Calculated properties

MACE-MPA-0 (machine-learned potential) run on orthorhombic BaSrHfTiO6 (Pmmm) finished: shear modulus (Hill average) = 98.01 GPa, Young's modulus (Hill average) = 245.5 GPa, highest zone-centre vibration of the computed cell = 751.8 cm⁻¹, Poisson's ratio (Hill average) = 0.252, longitudinal speed of sound in a polycrystal = 6.653 km/s, transverse speed of sound in a polycrystal = 3.829 km/s
SevenNet-0+D3(BJ) (machine-learned potential) run on monoclinic Bi2O2ClBr (P21/m) finished: energy of formation = -1.4 eV per atom
vdW-DF-cx run on (1 1 0) cubic InCo surface (Pm-3m), 13.0 Å film finished: net moment = 0.1 μB per atom
RPBE run on rhombohedral Al4HfZrC5 (R3m) finished: density of states within about 0.4 eV of the Fermi level = 0.154 states/eV per atom